Computed values

We ran r²SCAN+rVV10 on tetragonal (P42/nmc) ZrO2 with Y on 12.5% of the cation sites and W on 6.25% of the cation sites (stress-free, one quasi-random Zr26Y4W2O64 cell) (remark: the tetragonal cell is distorted, and is tetragonal only on average) and found that its ρ is 6.241 g/cc and its ω_eff of the polar phonons is 245 1/cm.